First-principles data

We ran DFT-PBEsol on tetragonal CaAuCd3 (space group I4mm, tetragonal) (remark: without LO-TO splitting) and found that its top zone-centre optical mode is 161 cm⁻¹.